Compound; System; Theory; Remark; Electronic part (gas phase) of the Gibbs activation barrier at 25 °C [kJ mol⁻¹]; Contribution of implicit solvation to the free energy of activation at 25 °C [kJ mol⁻¹]; ΔZPVE term in ΔG‡ (25 °C) [kJ mol⁻¹]; Thermal enthalpy term in the activation free energy at 25 °C [kJ mol⁻¹]
the aqueous oxidation of the Si-Si bond of Si(SiH3)(OH)2-SiH3 (a cluster model of silicon) by H2SO5; 3 further explicit waters, etchant at 1 mol/L, its parts already together, one-step oxidation; ωB97M-V/SMD//B3LYP-D4; this method missed its lab check; -24.3; 64.4; -0.9; -0.8